Formula & Space group & Case & Functional & Result \\
\hline
4Hc-TaSe2 & P63mc & +1% biaxial strain in the (0001) plane, other dimensions held & HSE06+D3(BJ) & near-Fermi-level density of states (DOS, window half-width ≈ 0.4 eV) 0.520 states/eV per atom \\
Mg2Cu3Ge & P6_3/mmc, No. 194 & - & r2SCAN & near-Fermi-level density of states (DOS, window half-width ≈ 0.4 eV) 0.219 states/eV per atom \\
PdAg2Cu3Sn6 & P3m1, No. 156 & -1% uniaxial strain parallel to [0001] & r2SCAN & near-Fermi-level density of states (DOS, window half-width ≈ 0.4 eV) 0.346 states/eV per atom; strain energy Es 0.817 meV per atom; σ (uniaxial, tension positive) -1.180 GPa \\
CoNi3Si4 & Pmc21 & -4.5% biaxial strain in the (001) plane & LDA & near-Fermi-level density of states (DOS, window half-width ≈ 0.4 eV) 0.285 states/eV per atom \\
MgScTi4Co6 & I4/mmm, No. 139 & under 10 GPa pressure & PBEsol & near-Fermi-level density of states (DOS, window half-width ≈ 0.4 eV) 0.860 states/eV per atom; max. atomic spin moment ms 0.000 μ_B \\
CuGe4 & P3_121, No. 152 & - & BEEF-vdW & near-Fermi-level density of states (DOS, window half-width ≈ 0.4 eV) 0.428 states/eV per atom \\
InZrN2 & P4/mmm & - & WC & near-Fermi-level density of states (DOS, window half-width ≈ 0.4 eV) 0.291 states/eV per atom \\
Ta2NbWSe8 & Pmm2, No. 25 & - & LDA & near-Fermi-level density of states (DOS, window half-width ≈ 0.4 eV) 0.597 states/eV per atom \\
TiSn3S6Te2 & P3m1, No. 156 & - & HSE06+D3(BJ) & near-Fermi-level density of states (DOS, window half-width ≈ 0.4 eV) 0.145 states/eV per atom \\
Co3PtNi2 & I41/amd & +2.4% biaxial strain in the (001) plane & r2SCAN & near-Fermi-level density of states (DOS, window half-width ≈ 0.4 eV) 0.809 states/eV per atom; spin polarization around the Fermi energy -68.63 %; max. atomic spin moment ms 2.004 μ_B \\
WNi5PtCu5 & Cm, No. 8 & - & PBEsol & near-Fermi-level density of states (DOS, window half-width ≈ 0.4 eV) 0.615 states/eV per atom \\
BaMg2LaFe & P4/mmm & P4/mmm order & r2SCAN & near-Fermi-level density of states (DOS, window half-width ≈ 0.4 eV) 0.818 states/eV per atom \\
ScTiNi & Pnma, No. 62 & - & HSE06 & near-Fermi-level density of states (DOS, window half-width ≈ 0.4 eV) 0.444 states/eV per atom; Hill-averaged shear modulus GH 49.80 GPa; VRH-averaged elastic modulus E 130.7 GPa; Voigt-Reuss-Hill Poisson ratio ν_VRH 0.312; vL (polycrystal) 6.029 km/s; shear sound speed (polycrystalline) 3.151 km/s \\
Ca3Cu3Ga6Sn2Si & C2 & at 9 GPa & LDA & near-Fermi-level density of states (DOS, window half-width ≈ 0.4 eV) 0.219 states/eV per atom \\
TaAs & Cmcm, No. 63 & - & r2SCAN+SOC & near-Fermi-level density of states (DOS, window half-width ≈ 0.4 eV) 0.448 states/eV per atom \\
VTa5C6 & C2/m, No. 12 & - & PBEsol & near-Fermi-level density of states (DOS, window half-width ≈ 0.4 eV) 0.379 states/eV per atom \\